Calculated properties

| crystal | space group | system | functional | remark | result | lab value |
|---|---|---|---|---|---|---|
| BaGe2Te3Ti2 | Cmcm | - | DFT (r2SCAN) | - | density 5.88 g/cm^3; energy relative to competing phases 52 meV per atom; energy of cohesion 4.20 eV/atom; N(E_F) 0.24 per eV per atom | - |
| Ni2O3 | R-3 | - | r2SCAN+U | - | net spin moment 0.40 μ_B/atom | - |
| InSi2Y2(210) surface | P4/mbm | - | DFT (r2SCAN) | - | workfunction 3.97 eV | - |
| SrRh2B2 | Fddd | spin-orbit: if heavy | DFT (r2SCAN) | - | α²F-weighted log-average phonon energy from r2SCAN, including any correction for SOC 26.7 meV; λ⟨ω²⟩ (r2SCAN, with any SOC correction) 305 meV² | - |
| Ba2Ge | Fm-3m | - | DFT (r2SCAN) | - | net spin moment 0.00 μ_B/atom | - |
| Mg5Rh6Tl | Immm | - | DFT (r2SCAN) | - | formation energy from the elements -0.41 eV/atom | - |
| AlCrGe | Fdd2 | - | DFT (r2SCAN) | - | net spin moment 0.00 μ_B/atom | AlCrGe (TiSi2 type, Fddd): saturation moment per atom 0.137 μB (5 K, spontaneous moment) |
| BiInS | C2/m | - | r2SCAN+rVV10 | with a line 86% as strong at 215 cm⁻¹ | wavenumber of the most intense infrared absorption band 223 cm⁻¹ | - |
| AsBi2GaTe6 | R-3 | - | phonons at Γ and the response to a field (r2SCAN+rVV10) | - | low-frequency dielectric constant used as input to AMSET 28.9; effective polar-mode energy E_po 14 meV | - |
| AsIn3Se3 | Cm | - | perturbation theory (r2SCAN) | - | ion-clamped dielectric constant passed to AMSET 8.0 | - |
| Ni4O8Tl | I4/m | - | DFT (r2SCAN) | - | cell volume per atom 10.0 Å3/atom | - |
| AuO2 | P42/mnm | (110) surface | DFT (r2SCAN) | - | surface energy γ 0.67 J/m2 | - |
| AsBaGeSbSn | R3m | - | hybrid DFT (HSE06) | - | calculated minimum direct band gap 0.44 eV; density 5.86 g/cm^3; energy relative to competing phases 100 meV per atom | - |
| N3NbTi4 | P6_3/mmc | - | DFT (r2SCAN) | - | calculated VBM–CBM gap 0.00 eV | - |
| BaAgO2 | P4/mmm | - | DFT (r2SCAN) | - | plasma energy (minimum over polarisation directions) 0.40 eV; plasma frequency anisotropy ω_p,mid/ω_p,max along the principal axes 1; flat-surface absorptance averaged over the solar spectrum 55 %; visible light transmission (VLT) at 10 nm film thickness 89 %; plasmonic FOM (−Re ε/Im ε) at 633 nm 0.00; optical reflectivity at a wavelength of 633 nm 43 % | - |
| O2Si | Ia-3 | - | DFT (r2SCAN) | - | modulus of elasticity in shear 50 GPa; Young's modulus of elasticity 113 GPa | O2Si (amorphous): shear modulus 30 GPa, Young's modulus 73 GPa (bulk) |
| C1b AgAsMg(331) surface | - | - | DFT (r2SCAN) | - | surface energy γ 0.64 J/m2 | - |
| Ba3O10Zn7 | Pmmm | - | DFT (r2SCAN) | - | net spin moment 0.00 μ_B/atom | - |
| As4Sc5Se | I4/m | spin-orbit: if heavy | DFT (r2SCAN) | - | lowest principal value of ρ_e-ph at 300 K from r2SCAN with any correction for spin-orbit interaction 16.22 μΩ-cm; r2SCAN electrical resistivity anisotropy ratio (max/min, including any SOC correction) 1.05; phonon-limited electrical resistivity at 77 K from the Ziman formula 1.65 μΩ-cm; phonon-limited TCR at 300 K (r2SCAN, including any SOC correction) 0.389 % per K; Drude relaxation time at 300 K (r2SCAN, with any spin-orbit correction) 23.8 fs; r2SCAN plasma energy including any spin-orbit correction 3.50 eV | - |
| ZrWRe2N6 | C2 | temperature: 300 | Boltzmann equation in r2SCAN | without scattering by electrons | average κ_L (r2SCAN, 300 K) 54.6 W/(m K); 300 K lattice thermal conductivity (LTC) in the lowest-κ direction from r2SCAN Boltzmann transport calculations 24.73 W/(m K); lattice thermal conductivity anisotropy ratio κ_max/κ_min at 300 K (BTE, r2SCAN) 2.94 | - |
| Ag3CuMg4Sb4 | P-43m | - | r2SCANh | - | formation energy from the elements -0.31 eV/atom | - |
| W2AlSi3 | P4mm | - | Meep, on r2SCAN | - | wire-grid polarisation extinction ratio for 365 nm light 36.8 dB; wire grid polarizer transmission (365 nm) 58 % | - |
| ScTe2Y | R-3m | - | DFT (r2SCAN) | - | hyperbolic window width ΔE 0.00 eV; metric chroma (C*) 35; lightness in CIE L*a*b* colour space 51; colour coordinate a* 35; colour coordinate b* 7; plasma energy (minimum over polarisation directions) 4.96 eV | - |
| IrO6Sr4 | R-3c | - | hybrid DFT (HSE06) | - | calculated VBM–CBM gap 1.41 eV | - |
| KNaO6OsRu | R-3 | - | hybrid DFT (HSE06) | - | calculated VBM–CBM gap 1.42 eV | - |
| Mg3CdSb8 | P1 | - | perturbation theory (r2SCAN) | - | ion-clamped dielectric constant passed to AMSET 9.7 | - |
| IrPt3Ag4As | Amm2 | - | r2SCAN+rVV10 | - | cell volume per atom 16.2 Å3/atom | - |
| Rh2B | Pbcn | - | DFT (r2SCAN) | - | net spin moment 0.00 μ_B/atom | - |
| S24Sb9Sc7(010) surface | P1 | - | DFT (r2SCAN) | may be polar | surface energy γ 0.42 J/m2 | - |
| AlAs4GaHgSi(021) surface | P222 | - | DFT (r2SCAN) | - | surface energy γ 0.66 J/m2 | - |
| ZnCrSe2 | P-4m2 | - | HSEsol | - | formation energy from the elements -0.66 eV/atom | - |
| AuGe3La2 | Imm2 | - | DFT (r2SCAN) | - | net spin moment 0.00 μ_B/atom | - |